Calculated properties

1. FLi [Fm-3m], shear plane (111), shear direction [11-2], remaining stresses zero: r2SCAN (remark: past the first instability in r2SCAN) separation of the lithium–fluorine neighbours most extended by the load when sheared to 21% strain 2.141 Å, separation of the lithium–fluorine neighbours most extended by the load when sheared to 24.5% strain 2.172 Å, separation of the lithium–fluorine neighbours most extended by the load when sheared to 28% strain 2.206 Å, separation of the lithium–fluorine neighbours most extended by the load when sheared to 31.5% strain 2.240 Å, separation of the lithium–fluorine neighbours most extended by the load when sheared to 35% strain 2.276 Å, separation of the lithium–fluorine neighbours most extended by the load when sheared to 38.5% strain 2.313 Å